Relaxed structures from a DFT study of Fe on Si's site at the C core of the basal 30° Shockley partial in SiC (P63mc)

They can include metastable forms and reference structures, such as a clean host or a free molecule. Learned potentials proposed many of the starting structures, and made any amorphous part.

The defect in the dipole's cell (C448FeSi447, charge +2, net moment 2 μB), relaxed in r2SCAN:
896
Lattice="19.1785 -20.1684 -0.681 18.2296 20.1684 0.7312 0 0 12.3107" pbc="T T T"
C 20.707 -0.312 0.017
Si 17.154 0.312 0.034
Si 20.817 -2.201 0.138
C 15.401 -0.332 0.089
Fe 11.859 0.31 0.074
C 17.269 -17.957 0.186
Si 20.833 -17.331 0.192
C 20.886 -15.442 0.246
C 20.897 -5.353 0.245
Si 19.106 -4.731 0.232
C 19.052 -2.834 0.162
C 24.431 -2.8 0.19
Si 15.496 -2.225 0.196
Si 26.206 -2.143 0.205
C 15.551 -15.434 0.281
Si 19.113 -14.808 0.257
C 19.14 -12.913 0.289
C 24.5 -12.925 0.312
Si 15.586 -12.288 0.323
Si 20.924 -12.289 0.29
C 15.592 -10.404 0.325
C 20.932 -10.398 0.302
Si 17.37 -9.773 0.302
Si 22.713 -9.763 0.323
C 17.363 -7.88 0.286
C 22.706 -7.861 0.318
Si 15.584 -7.265 0.3
Si 20.918 -7.245 0.285
C 15.565 -5.379 0.274
Si 13.787 -4.768 0.315
Si 24.472 -4.699 0.281
C 13.745 -2.872 0.281
C 13.805 -12.903 0.363
C 10.257 -10.39 0.428
C 26.287 -10.403 0.383
Si 12.037 -9.776 0.376
Si 28.07 -9.769 0.448
C 12.033 -7.893 0.358
Si 10.253 -7.29 0.419
Si 26.284 -7.215 0.391
C 10.251 -5.415 0.425
C 26.28 -5.3 0.359
Si 10.275 -2.334 0.353
C 28.066 -7.856 0.474
Si 8.485 -4.783 0.496
Si 29.895 -4.701 0.538
C 8.501 -2.886 0.536
C 31.672 -5.35 0.591
C 29.937 -2.8 0.595
Si 4.999 -2.22 0.65
Si 8.649 0.274 0.614
C 3.222 -2.843 0.664
Si 31.754 -2.193 0.682
C 5.08 -0.325 0.747
C 31.877 -0.297 0.826
Si 3.325 0.314 0.774
Si 35.42 0.322 0.83
Si 30.145 0.348 0.898
C 3.425 2.203 0.871
Si 7.036 2.796 0.936
C 8.844 2.125 0.986
C 30.201 2.244 1.019
Si 33.741 2.847 0.955
C 7.087 4.688 0.993
Si 5.298 5.342 0.962
Si 7.109 7.863 1.039
Si 28.482 2.976 1.141
Si 10.694 5.296 1.119
Si 32.019 5.377 1.066
C 10.689 7.209 1.121
C 12.492 4.669 1.248
C 28.489 4.828 1.163
Si 26.709 5.425 1.243
C 26.707 7.299 1.233
Si 12.471 7.852 1.202
Si 28.487 7.906 1.173
C 12.464 9.752 1.213
Si 24.926 10.401 1.229
C 24.929 12.283 1.224
Si 12.472 12.922 1.244
C 24.998 2.253 1.323
C 23.182 4.754 1.326
Si 16.078 5.351 1.327
Si 21.403 5.375 1.345
C 16.052 7.245 1.282
C 21.384 7.266 1.31
Si 17.828 7.878 1.304
Si 23.152 7.9 1.286
C 17.817 9.766 1.291
C 23.149 9.778 1.266
Si 14.248 10.389 1.259
Si 19.596 10.4 1.292
C 14.252 12.29 1.279
C 19.603 12.293 1.299
Si 17.827 12.915 1.306
Si 23.158 12.91 1.27
C 17.852 14.805 1.336
C 23.175 14.794 1.3
Si 16.081 15.438 1.334
Si 21.409 15.432 1.336
C 14.34 2.185 1.422
C 19.706 2.216 1.433
Si 12.527 2.766 1.365
Si 17.918 2.839 1.429
Si 23.221 2.868 1.378
C 17.865 4.726 1.359
C 16.131 17.334 1.393
Si 17.922 17.964 1.412
C 23.345 -0.297 1.537
Si 19.81 0.321 1.542
Si 25.071 0.356 1.451
C 18.001 19.859 1.49
C 18.062 -0.322 1.579
Si 14.463 0.3 1.59
C 19.93 -17.959 1.716
Si 18.167 -17.328 1.734
C 16.395 -2.848 1.735
C 21.73 -2.822 1.699
Si 18.153 -2.212 1.69
Si 23.5 -2.184 1.695
C 12.675 -0.388 1.71
C 18.214 -15.439 1.79
Si 16.447 -14.804 1.821
Si 21.79 -14.813 1.795
C 21.818 -12.915 1.827
Si 18.252 -12.29 1.833
Si 23.604 -12.292 1.849
C 18.26 -10.402 1.839
Si 20.039 -9.768 1.838
C 14.695 -7.883 1.848
C 20.031 -7.872 1.826
Si 18.249 -7.255 1.818
C 18.227 -5.365 1.783
C 23.581 -5.334 1.821
Si 16.444 -4.744 1.796
Si 21.782 -4.72 1.778
C 27.206 -2.721 1.819
Si 12.839 -2.269 1.817
C 16.47 -12.913 1.853
Si 12.924 -12.275 1.913
C 12.927 -10.398 1.907
C 23.609 -10.395 1.868
Si 14.703 -9.774 1.867
Si 25.392 -9.76 1.912
C 25.387 -7.848 1.919
Si 12.915 -7.273 1.886
Si 23.597 -7.232 1.861
C 12.896 -5.384 1.871
Si 27.191 -4.659 1.903
Si 9.364 -9.775 1.976
C 9.362 -7.898 1.964
Si 7.59 -7.275 2.022
Si 28.966 -7.227 2.03
C 7.601 -5.394 2.044
C 28.975 -5.318 2.046
Si 11.116 -4.772 1.95
C 11.073 -2.837 1.96
Si 5.838 -4.748 2.105
Si 7.665 -2.255 2.122
Si 29.051 -2.164 2.135
Si 32.582 -4.724 2.154
C 5.88 -2.853 2.162
C 32.631 -2.825 2.219
Si 2.347 -2.208 2.213
C 7.831 -0.362 2.2
Si 34.433 -2.202 2.26
C 2.42 -0.313 2.29
Si 0.666 0.319 2.312
Si 6.018 0.293 2.279
C 29.274 -0.293 2.441
C 34.521 -0.306 2.358
Si 32.768 0.33 2.39
Si 27.637 0.551 2.356
C 6.123 2.177 2.443
Si 4.338 2.823 2.428
C 32.846 2.219 2.489
C 4.393 4.714 2.485
Si 9.777 2.736 2.622
Si 31.099 2.866 2.558
C 9.789 4.647 2.623
C 31.125 4.751 2.611
Si 7.997 5.313 2.558
C 8.007 7.223 2.582
Si 9.791 7.85 2.65
C 27.621 2.369 2.707
Si 29.372 5.421 2.692
C 29.376 7.295 2.704
C 9.787 9.755 2.676
Si 11.569 10.391 2.742
Si 25.852 2.924 2.828
C 25.827 4.793 2.801
Si 13.395 5.324 2.796
Si 24.052 5.401 2.847
C 13.373 7.225 2.755
C 18.721 7.255 2.85
C 24.043 7.283 2.822
Si 15.154 7.865 2.808
Si 20.493 7.887 2.846
Si 25.816 7.906 2.778
C 15.143 9.757 2.804
C 20.486 9.772 2.829
C 25.815 9.779 2.76
Si 16.925 10.394 2.827
Si 22.261 10.404 2.81
C 11.569 12.3 2.768
C 16.931 12.291 2.84
C 22.268 12.292 2.811
Si 15.153 12.914 2.827
Si 20.494 12.916 2.838
C 11.603 2.129 2.896
C 22.358 2.23 2.937
C 15.19 4.711 2.865
C 20.527 4.736 2.896
Si 18.745 5.363 2.891
C 15.178 14.808 2.858
C 20.517 14.803 2.868
Si 18.749 15.436 2.885
C 18.795 17.331 2.942
C 26.062 -0.246 3.011
C 17.037 2.204 2.977
Si 15.241 2.824 2.953
Si 20.576 2.85 2.957
C 15.401 -0.339 3.132
C 20.706 -0.311 3.103
Si 17.152 0.311 3.09
Si 22.451 0.337 3.057
C 19.052 -2.834 3.243
Si 20.817 -2.2 3.218
C 17.27 -17.957 3.264
Si 20.834 -17.332 3.268
C 20.887 -15.442 3.324
Si 19.113 -14.808 3.334
C 15.566 -5.38 3.349
C 20.897 -5.353 3.324
Si 19.106 -4.73 3.311
C 13.75 -2.879 3.343
C 24.449 -2.787 3.266
Si 15.496 -2.228 3.263
Si 26.235 -2.125 3.285
Si 11.774 0.256 3.3
C 15.552 -15.434 3.359
C 13.806 -12.903 3.441
C 19.14 -12.913 3.367
C 24.498 -12.922 3.39
Si 15.586 -12.288 3.4
Si 20.925 -12.289 3.367
C 15.593 -10.404 3.4
C 20.931 -10.398 3.38
Si 17.37 -9.773 3.379
Si 22.713 -9.763 3.401
C 12.033 -7.894 3.436
C 17.363 -7.88 3.362
C 22.705 -7.862 3.396
Si 15.585 -7.266 3.378
Si 20.918 -7.245 3.363
C 26.282 -5.3 3.434
Si 13.788 -4.771 3.391
Si 24.479 -4.693 3.357
C 10.256 -10.39 3.506
C 26.287 -10.403 3.46
Si 12.037 -9.776 3.453
Si 28.07 -9.769 3.525
Si 10.253 -7.29 3.488
Si 26.285 -7.214 3.467
C 10.248 -5.417 3.495
C 28.067 -7.856 3.551
Si 8.476 -4.791 3.587
Si 29.895 -4.706 3.619
C 8.475 -2.915 3.647
Si 10.227 -2.319 3.606
C 31.672 -5.351 3.67
C 3.221 -2.843 3.735
C 29.936 -2.805 3.683
Si 4.999 -2.221 3.719
Si 31.752 -2.191 3.765
C 5.083 -0.325 3.792
Si 3.326 0.313 3.832
Si 8.591 0.268 3.849
C 31.866 -0.295 3.922
Si 35.424 0.321 3.91
C 3.426 2.203 3.945
Si 30.122 0.356 3.978
Si 7.032 2.807 4.022
Si 33.743 2.847 4.032
Si 5.296 5.346 4.041
C 8.81 2.141 4.084
C 30.21 2.241 4.103
C 7.08 4.697 4.073
Si 32.021 5.377 4.143
Si 7.109 7.862 4.116
C 10.214 -0.508 4.165
Si 28.489 2.936 4.219
C 28.486 4.802 4.247
Si 10.698 5.3 4.194
C 10.689 7.211 4.197
C 12.501 4.685 4.325
Si 26.711 5.418 4.32
C 26.709 7.295 4.311
Si 12.472 7.852 4.279
Si 28.486 7.907 4.252
C 12.465 9.752 4.29
C 23.15 9.778 4.344
Si 14.248 10.389 4.337
Si 24.926 10.402 4.305
C 24.93 12.285 4.299
Si 12.473 12.921 4.322
Si 23.158 12.91 4.345
C 25.002 2.265 4.398
Si 12.539 2.797 4.426
C 17.863 4.724 4.437
C 23.182 4.755 4.403
Si 16.076 5.349 4.405
Si 21.403 5.376 4.422
C 16.051 7.244 4.359
C 21.384 7.266 4.388
Si 17.827 7.877 4.381
Si 23.153 7.899 4.363
C 17.817 9.765 4.369
Si 19.596 10.4 4.369
C 14.253 12.29 4.356
C 19.603 12.293 4.376
Si 17.827 12.915 4.384
C 17.853 14.805 4.415
C 23.175 14.794 4.372
Si 16.082 15.437 4.412
Si 21.409 15.432 4.41
Si 25.118 0.382 4.509
C 14.356 2.19 4.494
C 19.703 2.215 4.51
Si 17.915 2.837 4.507
Si 23.221 2.871 4.453
C 16.132 17.333 4.472
Si 17.923 17.963 4.491
C 23.378 -0.289 4.608
Si 19.798 0.321 4.62
C 18.003 19.859 4.57
C 12.848 -0.372 4.747
C 18.041 -0.321 4.659
Si 14.537 0.298 4.662
C 19.933 -17.96 4.794
Si 18.168 -17.329 4.812
C 16.384 -2.843 4.815
C 21.737 -2.818 4.775
Si 18.145 -2.21 4.768
Si 23.509 -2.179 4.768
C 18.215 -15.44 4.868
Si 16.448 -14.804 4.899
Si 21.787 -14.81 4.873
C 16.47 -12.912 4.931
C 21.816 -12.913 4.905
Si 18.252 -12.289 4.911
Si 23.604 -12.293 4.927
C 18.259 -10.401 4.917
C 23.609 -10.395 4.946
Si 14.708 -9.779 4.945
Si 20.038 -9.768 4.916
C 14.706 -7.895 4.926
C 20.03 -7.871 4.903
Si 18.247 -7.254 4.896
Si 23.597 -7.232 4.937
C 12.928 -5.422 4.949
C 18.223 -5.364 4.861
C 23.584 -5.333 4.896
Si 16.439 -4.74 4.874
Si 21.784 -4.717 4.855
C 27.198 -2.731 4.902
Si 12.874 -2.269 4.885
Si 12.925 -12.274 4.991
C 12.928 -10.397 4.985
Si 25.393 -9.76 4.99
C 9.365 -7.891 5.042
C 25.388 -7.847 4.996
Si 12.931 -7.291 4.964
Si 11.155 -4.842 5.021
Si 27.188 -4.665 4.981
C 11.168 -3.011 5.023
Si 9.365 -9.771 5.054
Si 7.588 -7.278 5.102
Si 28.965 -7.229 5.108
C 7.59 -5.404 5.126
C 28.973 -5.322 5.125
Si 5.827 -4.756 5.183
Si 32.584 -4.726 5.231
C 5.844 -2.868 5.242
Si 7.6 -2.251 5.201
Si 29.024 -2.166 5.208
C 32.635 -2.828 5.297
Si 2.354 -2.208 5.291
Si 34.435 -2.203 5.338
C 7.613 -0.356 5.297
C 2.438 -0.313 5.368
C 34.526 -0.307 5.436
Si 0.674 0.318 5.39
Si 5.926 0.306 5.369
C 29.169 -0.268 5.486
Si 32.777 0.332 5.462
C 6.099 2.19 5.522
Si 4.33 2.834 5.507
C 32.85 2.22 5.568
Si 31.106 2.869 5.633
C 4.386 4.722 5.563
Si 8 5.314 5.633
Si 9.796 2.745 5.685
C 9.795 4.654 5.699
C 31.127 4.752 5.689
C 8.007 7.223 5.66
Si 9.791 7.85 5.727
C 27.595 2.36 5.783
Si 29.374 5.422 5.764
C 13.373 7.228 5.835
C 29.376 7.295 5.78
C 9.787 9.755 5.754
C 25.816 9.78 5.837
Si 11.569 10.391 5.82
C 11.569 12.299 5.846
C 10.244 -0.517 5.902
Si 25.83 2.934 5.91
C 15.189 4.712 5.947
C 25.824 4.796 5.881
Si 13.393 5.328 5.876
Si 24.049 5.404 5.925
C 18.721 7.256 5.927
C 24.042 7.285 5.9
Si 15.153 7.866 5.886
Si 20.493 7.887 5.924
Si 25.817 7.907 5.855
C 15.143 9.758 5.882
C 20.486 9.772 5.907
Si 16.925 10.394 5.905
Si 22.262 10.405 5.887
C 16.931 12.291 5.918
C 22.269 12.294 5.888
Si 15.153 12.914 5.905
Si 20.495 12.916 5.916
C 15.179 14.807 5.936
C 20.519 14.804 5.946
Si 27.615 0.551 6
C 11.636 2.153 5.952
C 22.359 2.231 6.013
Si 15.237 2.825 6.03
Si 20.576 2.849 6.033
C 20.528 4.736 5.972
Si 18.745 5.363 5.967
Si 18.75 15.436 5.963
C 18.798 17.332 6.02
C 25.991 -0.277 6.099
Si 22.458 0.338 6.126
C 17.034 2.206 6.059
C 15.393 -0.33 6.244
C 20.71 -0.311 6.173
Si 11.865 0.268 6.2
Si 17.145 0.313 6.189
C 17.27 -17.957 6.343
Si 20.833 -17.331 6.347
C 19.052 -2.833 6.318
C 24.439 -2.796 6.347
Si 20.818 -2.2 6.294
C 15.552 -15.434 6.438
C 20.886 -15.442 6.401
Si 19.113 -14.808 6.412
C 19.14 -12.913 6.444
Si 20.925 -12.289 6.445
C 17.362 -7.879 6.441
Si 20.918 -7.245 6.44
C 15.563 -5.375 6.43
C 20.897 -5.352 6.4
Si 19.106 -4.73 6.387
Si 24.474 -4.699 6.435
C 13.742 -2.863 6.436
Si 15.493 -2.22 6.352
Si 26.219 -2.156 6.369
C 13.806 -12.903 6.519
C 24.5 -12.925 6.467
Si 15.586 -12.288 6.479
C 15.592 -10.404 6.481
C 20.932 -10.397 6.457
C 26.287 -10.403 6.538
Si 12.037 -9.775 6.532
Si 17.37 -9.772 6.458
Si 22.713 -9.762 6.478
C 12.033 -7.893 6.514
C 22.706 -7.86 6.473
Si 15.583 -7.263 6.456
Si 26.284 -7.216 6.546
C 26.28 -5.301 6.514
Si 13.784 -4.759 6.47
Si 10.248 -2.32 6.494
C 10.257 -10.391 6.583
Si 28.07 -9.769 6.603
C 28.066 -7.856 6.629
Si 10.253 -7.288 6.574
C 10.249 -5.414 6.579
C 31.672 -5.35 6.747
Si 8.479 -4.786 6.652
Si 29.894 -4.705 6.693
C 8.487 -2.906 6.691
C 29.935 -2.801 6.75
Si 8.665 0.25 6.746
C 3.22 -2.844 6.819
Si 4.996 -2.221 6.805
Si 31.753 -2.196 6.837
C 5.073 -0.326 6.904
Si 3.323 0.314 6.931
C 31.87 -0.298 6.982
Si 35.422 0.321 6.988
Si 30.147 0.359 7.046
C 3.424 2.203 7.026
C 8.845 2.117 7.141
Si 7.045 2.792 7.089
Si 33.743 2.847 7.112
C 7.088 4.687 7.148
Si 5.3 5.341 7.117
C 30.206 2.245 7.175
Si 32.021 5.377 7.222
Si 7.109 7.862 7.193
Si 28.493 2.97 7.3
C 28.486 4.818 7.32
Si 10.696 5.301 7.273
C 10.689 7.213 7.276
Si 28.487 7.906 7.329
C 12.496 4.684 7.41
Si 26.707 5.424 7.399
C 16.052 7.246 7.437
C 26.708 7.297 7.389
Si 12.471 7.854 7.357
Si 23.152 7.899 7.441
C 12.464 9.753 7.368
C 17.818 9.766 7.446
C 23.149 9.778 7.421
Si 14.249 10.39 7.414
Si 19.596 10.401 7.447
Si 24.925 10.401 7.384
C 14.253 12.291 7.434
C 24.929 12.282 7.379
Si 12.472 12.921 7.4
Si 23.158 12.909 7.425
C 24.993 2.259 7.479
Si 12.526 2.79 7.501
Si 23.214 2.872 7.533
C 17.865 4.726 7.514
C 23.181 4.755 7.481
Si 16.078 5.352 7.481
Si 21.401 5.376 7.5
C 21.383 7.266 7.465
Si 17.828 7.878 7.459
C 19.603 12.294 7.454
Si 17.827 12.915 7.462
C 17.853 14.805 7.492
C 23.174 14.793 7.456
Si 16.081 15.437 7.49
Si 21.409 15.431 7.491
Si 25.069 0.37 7.614
C 14.34 2.191 7.577
C 19.705 2.216 7.587
Si 17.917 2.839 7.584
C 16.132 17.334 7.55
Si 17.923 17.963 7.569
C 18.003 19.859 7.648
C 18.055 -0.321 7.735
C 23.351 -0.297 7.693
Si 19.805 0.322 7.696
Si 18.15 -2.211 7.846
Si 14.454 0.302 7.756
C 19.931 -17.959 7.872
Si 18.168 -17.328 7.89
C 18.215 -15.439 7.946
Si 21.79 -14.814 7.95
C 18.225 -5.364 7.938
Si 21.782 -4.719 7.933
C 16.391 -2.844 7.893
C 21.732 -2.821 7.854
Si 23.502 -2.185 7.851
C 12.667 -0.351 7.854
Si 16.448 -14.804 7.976
C 16.471 -12.913 8.009
C 21.818 -12.915 7.982
Si 18.252 -12.289 7.989
Si 23.604 -12.292 8.004
C 18.26 -10.401 7.995
C 23.609 -10.395 8.023
Si 14.703 -9.772 8.022
Si 20.038 -9.768 7.993
C 14.695 -7.881 8.004
C 20.03 -7.871 7.981
Si 12.915 -7.269 8.041
Si 18.248 -7.253 7.973
Si 23.597 -7.232 8.016
C 12.896 -5.378 8.026
C 23.582 -5.333 7.976
Si 16.442 -4.74 7.951
C 27.201 -2.73 7.979
Si 12.83 -2.235 7.966
Si 12.925 -12.275 8.068
C 12.927 -10.398 8.062
Si 9.364 -9.774 8.131
Si 25.392 -9.761 8.067
C 9.362 -7.898 8.119
C 25.387 -7.848 8.074
Si 11.115 -4.763 8.099
Si 27.189 -4.667 8.061
C 11.07 -2.834 8.106
Si 7.589 -7.276 8.178
Si 28.966 -7.228 8.186
C 7.598 -5.399 8.201
C 28.974 -5.319 8.202
Si 5.837 -4.75 8.26
Si 32.581 -4.724 8.31
C 5.877 -2.855 8.318
Si 7.663 -2.259 8.27
Si 29.038 -2.176 8.285
C 7.826 -0.366 8.349
C 32.629 -2.825 8.375
Si 2.349 -2.208 8.37
Si 34.432 -2.202 8.416
C 2.423 -0.313 8.449
Si 6.022 0.29 8.43
C 34.516 -0.306 8.514
Si 0.668 0.319 8.469
Si 32.762 0.332 8.547
C 29.227 -0.287 8.564
Si 27.609 0.55 8.646
C 6.123 2.176 8.596
C 32.845 2.22 8.645
Si 4.34 2.822 8.581
C 4.393 4.714 8.64
Si 31.1 2.868 8.717
Si 7.996 5.314 8.71
C 8.006 7.223 8.737
Si 9.773 2.736 8.764
C 9.789 4.648 8.776
C 31.125 4.752 8.767
Si 29.371 5.42 8.849
Si 9.79 7.851 8.804
C 9.786 9.756 8.832
C 27.606 2.36 8.856
Si 13.397 5.333 8.947
C 13.374 7.231 8.912
C 29.375 7.294 8.858
Si 25.816 7.906 8.934
C 25.815 9.779 8.915
Si 11.569 10.392 8.898
C 11.569 12.3 8.924
C 11.6 2.135 9.041
Si 25.834 2.929 8.99
C 15.19 4.714 9.021
C 25.825 4.794 8.958
Si 18.744 5.363 9.046
Si 24.049 5.402 9.004
C 18.72 7.256 9.005
C 24.042 7.284 8.978
Si 15.155 7.868 8.964
Si 20.492 7.887 9.002
C 15.143 9.759 8.96
C 20.485 9.772 8.985
Si 16.925 10.395 8.983
Si 22.261 10.404 8.965
C 16.931 12.292 8.996
C 22.268 12.292 8.967
Si 15.152 12.915 8.983
Si 20.495 12.916 8.994
C 15.177 14.808 9.013
C 20.517 14.803 9.024
Si 18.749 15.436 9.041
C 17.036 2.206 9.133
C 22.354 2.231 9.091
Si 15.242 2.828 9.102
Si 20.573 2.85 9.112
C 20.526 4.737 9.051
C 18.796 17.33 9.098
C 26.046 -0.254 9.175
Si 22.443 0.338 9.211
C 15.394 -0.333 9.295
C 20.7 -0.312 9.253
Si 17.15 0.313 9.25
C 17.269 -17.957 9.419
Si 20.835 -17.332 9.423
C 19.05 -2.834 9.398
C 24.446 -2.789 9.424
Si 15.492 -2.223 9.421
Si 20.815 -2.2 9.373
Si 11.779 0.266 9.437
C 15.552 -15.434 9.514
C 20.887 -15.442 9.479
Si 19.113 -14.808 9.49
C 19.14 -12.913 9.522
C 24.498 -12.922 9.545
Si 20.925 -12.289 9.522
C 20.931 -10.398 9.535
Si 17.37 -9.772 9.534
C 17.362 -7.879 9.517
Si 15.583 -7.263 9.533
Si 20.918 -7.245 9.518
C 15.562 -5.374 9.505
C 20.896 -5.353 9.479
Si 13.783 -4.761 9.544
Si 19.105 -4.73 9.466
Si 24.477 -4.695 9.514
C 13.739 -2.86 9.497
Si 26.232 -2.139 9.451
C 13.806 -12.903 9.596
Si 15.586 -12.287 9.555
C 15.592 -10.403 9.555
C 26.287 -10.402 9.616
Si 12.037 -9.775 9.608
Si 22.713 -9.764 9.556
C 12.033 -7.893 9.59
C 22.705 -7.862 9.551
Si 10.253 -7.289 9.642
Si 26.284 -7.216 9.624
C 10.248 -5.415 9.649
C 26.281 -5.302 9.591
C 10.256 -10.389 9.661
Si 28.07 -9.769 9.681
C 28.067 -7.856 9.707
Si 8.476 -4.791 9.739
Si 10.231 -2.325 9.742
C 31.67 -5.349 9.825
Si 29.892 -4.702 9.775
C 8.477 -2.914 9.8
C 29.929 -2.796 9.836
C 3.223 -2.843 9.892
Si 5.002 -2.222 9.875
Si 31.745 -2.19 9.919
C 5.094 -0.326 9.952
Si 3.332 0.313 9.99
Si 8.594 0.269 9.981
C 31.844 -0.293 10.069
Si 35.422 0.322 10.064
C 3.428 2.202 10.101
Si 30.098 0.365 10.153
C 8.807 2.142 10.231
Si 7.027 2.809 10.171
Si 33.742 2.848 10.189
C 7.079 4.698 10.227
Si 5.295 5.346 10.195
C 10.228 -0.503 10.289
C 30.2 2.245 10.256
Si 10.696 5.302 10.345
Si 32.021 5.377 10.3
Si 7.108 7.863 10.27
Si 28.476 2.936 10.391
C 28.482 4.802 10.398
C 10.689 7.212 10.352
Si 12.472 7.853 10.435
Si 28.486 7.908 10.406
C 12.464 9.753 10.446
C 12.5 4.69 10.479
Si 26.709 5.421 10.478
C 16.051 7.245 10.515
C 21.383 7.267 10.543
C 26.708 7.296 10.466
Si 17.828 7.878 10.537
Si 23.152 7.9 10.518
C 17.817 9.766 10.524
C 23.149 9.779 10.499
Si 14.248 10.39 10.492
Si 19.596 10.4 10.525
Si 24.926 10.402 10.461
C 14.252 12.291 10.512
C 19.603 12.293 10.532
C 24.93 12.285 10.456
Si 12.472 12.922 10.478
Si 17.827 12.915 10.54
Si 23.158 12.91 10.501
C 23.176 14.795 10.529
C 14.354 2.196 10.649
C 24.993 2.262 10.553
Si 12.54 2.804 10.553
Si 23.217 2.871 10.609
C 17.864 4.725 10.593
C 23.18 4.756 10.558
Si 16.077 5.351 10.559
Si 21.402 5.377 10.577
C 17.852 14.805 10.57
Si 16.081 15.437 10.568
Si 21.41 15.432 10.567
C 16.132 17.334 10.627
Si 17.923 17.964 10.646
Si 25.095 0.374 10.68
C 19.703 2.215 10.666
Si 17.915 2.838 10.663
C 18.002 19.859 10.726
C 18.043 -0.321 10.814
C 23.358 -0.29 10.753
Si 14.544 0.311 10.834
Si 19.798 0.321 10.775
C 19.933 -17.96 10.949
C 21.733 -2.82 10.929
Si 18.146 -2.211 10.923
Si 23.502 -2.178 10.925
C 12.835 -0.369 10.917
Si 18.168 -17.329 10.967
C 18.215 -15.44 11.023
Si 21.787 -14.81 11.028
C 18.223 -5.364 11.016
Si 16.438 -4.741 11.029
Si 21.783 -4.718 11.01
C 16.384 -2.843 10.97
Si 16.447 -14.804 11.054
C 16.47 -12.912 11.086
C 21.816 -12.913 11.06
Si 12.925 -12.274 11.145
Si 18.252 -12.289 11.066
Si 23.604 -12.292 11.082
C 12.928 -10.397 11.139
C 18.259 -10.401 11.072
C 23.609 -10.395 11.101
Si 14.708 -9.778 11.1
Si 20.038 -9.768 11.071
Si 25.392 -9.76 11.145
C 14.705 -7.894 11.081
C 20.029 -7.871 11.058
Si 12.93 -7.29 11.118
Si 18.247 -7.254 11.051
Si 23.597 -7.232 11.093
C 12.926 -5.419 11.103
C 23.582 -5.335 11.051
Si 27.187 -4.665 11.139
C 27.195 -2.734 11.057
Si 12.864 -2.282 11.054
Si 9.365 -9.771 11.209
C 9.365 -7.89 11.197
C 25.387 -7.848 11.152
Si 11.151 -4.846 11.176
C 11.16 -3.009 11.179
Si 7.588 -7.276 11.258
Si 28.965 -7.228 11.264
C 7.594 -5.399 11.283
C 28.973 -5.32 11.28
Si 5.829 -4.755 11.339
Si 32.583 -4.724 11.386
C 5.851 -2.866 11.4
C 32.633 -2.826 11.449
Si 7.607 -2.253 11.351
Si 2.355 -2.208 11.447
Si 29.02 -2.152 11.371
Si 34.433 -2.202 11.491
C 7.644 -0.356 11.455
C 2.44 -0.313 11.523
Si 0.675 0.318 11.544
Si 5.938 0.306 11.527
C 34.521 -0.306 11.586
Si 32.77 0.333 11.616
C 29.154 -0.26 11.653
C 6.102 2.189 11.677
C 32.846 2.221 11.721
Si 4.33 2.833 11.662
C 4.387 4.721 11.718
Si 9.766 2.756 11.825
Si 31.099 2.868 11.792
C 31.125 4.753 11.843
Si 7.993 5.317 11.787
C 8.006 7.224 11.815
C 27.588 2.373 11.933
C 9.791 4.659 11.852
Si 29.372 5.423 11.919
C 29.376 7.296 11.932
Si 9.791 7.85 11.883
C 9.787 9.754 11.91
C 10.296 -0.48 11.966
C 25.82 4.799 12.036
Si 13.393 5.324 12.031
C 13.372 7.225 11.992
Si 15.153 7.866 12.042
Si 25.816 7.908 12.011
C 15.142 9.758 12.037
C 25.816 9.781 11.992
Si 11.569 10.392 11.976
Si 22.262 10.405 12.043
C 11.569 12.3 12.002
C 22.269 12.294 12.044
C 11.609 2.185 12.093
Si 25.833 2.934 12.062
C 15.189 4.713 12.102
C 20.528 4.737 12.128
Si 18.746 5.363 12.123
Si 24.048 5.405 12.081
C 18.721 7.256 12.082
C 24.041 7.286 12.055
Si 20.493 7.887 12.08
C 20.486 9.772 12.063
Si 16.925 10.394 12.06
C 16.931 12.291 12.073
Si 15.152 12.914 12.061
Si 20.495 12.916 12.071
C 15.178 14.807 12.091
C 20.519 14.804 12.102
Si 18.75 15.437 12.118
C 25.948 -0.285 12.217
C 17.034 2.206 12.215
C 22.359 2.23 12.169
Si 15.238 2.829 12.186
Si 20.576 2.85 12.19
C 18.799 17.332 12.175
Si 22.454 0.337 12.28
Si 27.587 0.555 12.292
